Relaxed structures from a DFT study of a free-standing 2.93 nm thick (100) film of HfN (Fm-3m); 13 atomic layers

They can include metastable forms, forms that only their symmetry keeps from distorting, and reference structures, such as a clean host or a free molecule. Many lattices were held, and may come from another functional.

A film (13 Hf and 13 N atoms), relaxed in PBEsol:
26
Lattice="3.1866 0 0 0 3.1866 0 0 0 42" pbc="T T F"
N 1.593 1.593 7.458
Hf 0 0 7.647
N 0 0 9.769
Hf 1.593 1.593 9.783
Hf 0 0 12.003
N 1.593 1.593 12.04
N 0 0 14.239
Hf 1.593 1.593 14.284
Hf 0 0 16.495
N 1.593 1.593 16.526
N 0 0 18.744
Hf 1.593 1.593 18.761
Hf 0 0 21
N 1.593 1.593 21
Hf 1.593 1.593 23.239
N 0 0 23.256
Hf 0 0 25.505
N 1.593 1.593 25.474
Hf 1.593 1.593 27.716
N 0 0 27.761
Hf 0 0 29.997
N 1.593 1.593 29.96
N 0 0 32.231
Hf 1.593 1.593 32.217
Hf 0 0 34.353
N 1.593 1.593 34.542

A film (13 Hf and 13 N atoms), relaxed in r2SCAN:
26
Lattice="3.1866 0 0 0 3.1866 0 0 0 42" pbc="T T F"
N 1.593 1.593 7.383
Hf 0 0 7.578
N 0 0 9.707
Hf 1.593 1.593 9.726
Hf 0 0 11.947
N 1.593 1.593 12
N 0 0 14.196
Hf 1.593 1.593 14.255
Hf 0 0 16.465
N 1.593 1.593 16.512
N 0 0 18.728
Hf 1.593 1.593 18.755
Hf 0 0 21
N 1.593 1.593 21
Hf 1.593 1.593 23.245
N 0 0 23.272
Hf 0 0 25.535
N 1.593 1.593 25.488
Hf 1.593 1.593 27.745
N 0 0 27.804
N 1.593 1.593 30
Hf 0 0 30.053
N 0 0 32.293
Hf 1.593 1.593 32.274
Hf 0 0 34.422
N 1.593 1.593 34.617
